Simulation summary

compound & space group & method & result \\
\hline
CeYCu$_2$O$_2$Te$_2$ & P4mm, No. 99 & r²SCAN & separation of the two highest valence bands in the VBM spin channel 0.49 eV \\
LiPdRhF6 & P-31c & r²SCAN & separation of the two highest valence bands in the VBM spin channel 0.00 eV \\
Ba$_2$MnZrTe$_5$ & Cmc2$_1$, No. 36 & r2SCAN+rVV10 & separation of the two highest valence bands in the VBM spin channel 0.01 eV \\
YbBi2O4Br & P4/mmm & r²SCAN & separation of the two highest valence bands in the VBM spin channel 0.02 eV \\
C$_{14}$H$_{14}$CoN$_2$O$_8$ & P$\bar{1}$, No. 2 & r2SCAN+rVV10 & separation of the two highest valence bands in the VBM spin channel 0.11 eV \\
scottyite (BaCu$_2$Si$_2$O$_7$) & - & r²SCAN & separation of the two highest valence bands in the VBM spin channel 0.00 eV \\
Fr$_2$PuO$_3$ & Cmc2$_1$, No. 36 & r2SCAN+rVV10 & separation of the two highest valence bands in the VBM spin channel 0.10 eV \\
TlMnPuBr$_6$ & P$\bar{3}$1c, No. 163 & r2SCAN+U+rVV10 & separation of the two highest valence bands in the VBM spin channel 0.00 eV; energy separation between the spin-up and spin-down valence-band maxima 0.68 eV \\
CeMgInBr6 & P-31c & r2SCAN+U & separation of the two highest valence bands in the VBM spin channel 0.00 eV; energy separation between the spin-up and spin-down valence-band maxima 0.15 eV \\
LaCo$_2$PaO$_6$ & R$\bar{3}$, No. 148 & r2SCAN+U & separation of the two highest valence bands in the VBM spin channel 0.00 eV \\
Cs$_3$MnCl$_6$ & I4/mmm, No. 139 & r2SCAN+U+rVV10 & separation of the two highest valence bands in the VBM spin channel 0.32 eV \\
Tl2NpGeS4 & P2/m & r2SCAN+rVV10 & separation of the two highest valence bands in the VBM spin channel 0.40 eV \\
KHgF6 & P-1 & r²SCAN & separation of the two highest valence bands in the VBM spin channel 0.46 eV \\
MgV$_4$O$_{10}$ & Amm2, No. 38 & r2SCAN+U & separation of the two highest valence bands in the VBM spin channel 0.14 eV \\
Cu2CoSiS4 & Pmn21 & r²SCAN & separation of the two highest valence bands in the VBM spin channel 0.20 eV \\
CuAlF$_5$ & Immm, No. 71 & r²SCAN & separation of the two highest valence bands in the VBM spin channel 0.68 eV \\